Calculated properties

RS-DDH gives GaAl2As2Sb (I-4m2) (at 3 GPa) a calculated E_gap of 1.61 eV.